First-principles data

## magnesium mercury selenide Mg2HgSe3 in No. 9, (010) surface, thickness t = 19.1 Å
rev-vdW-DF2 results
E_vac − E_VBM: 6.12 eV

## C1 Ge2 Si3 in No. 8
hybrid DFT (HSE06) results
DOS within ~0.4 eV of EF: 0.014 states/eV per atom

## Y2Fe3Al intermetallic in No. 166
DFT (PBEsol) results
DOS within ~0.4 eV of EF: 1.001 states/eV per atom
spin polarization P close to the Fermi level: -25.02 %
maximum local spin moment: 1.568 Bohr magnetons

## C3 P2 Ti5 in No. 166, silicon substituting for carbon (site 1 of 2), 1 out of 12
MACE-MPA-0 (machine-learned potential) results
energy of substitution: 2.74 eV

## Ga8 N7 P1 in No. 8, neutral vacant gallium site (site 4 of 6), cell size N_atoms = 32
DFT (r2SCAN) results
avg. 1NN radial relaxation around the defect (+ outward, − inward): -0.655 Å
largest displacement of a host atom: 1.952 Å

## Sc4RuZn intermetallic in No. 123, (101) surface, thickness t = 12.4 Å
hybrid DFT (HSE06) results
computed bandgap: 0.00 eV

## L12 Ni3Sn in Pm-3m, Ca substituting for Ni, 8.33% Ca
HISS results
DOS within ~0.4 eV of EF: 0.348 states/eV per atom

## iridium silicide IrSi in No. 14, (100) surface, thickness t = 12.6 Å
DFT (PBEsol) results
DOS within ~0.2 eV of EF: 0.422 states/eV per atom

## aluminum indium gallium oxide Al5InGa6O18 in No. 1
DFT (PBEsol) results
effective mass of electrons: 0.42 m_0

## La4 S1 Se3 in No. 221
PET-OMat-S (machine-learned potential) results
cell volume per atom: 27.7 Å³ per atom

## magnesium silicide Mg2Si in No. 225, selenium substituting for silicon, 1 out of 16
MACE-MPA-0 (machine-learned potential) results
energy of substitution: -1.50 eV

## C1 N4 Nb1 Ti4 in No. 139, (110) surface, thickness t = 8.5 Å
DFT (PBEsol) results
DOS within ~0.2 eV of EF: 0.459 states/eV per atom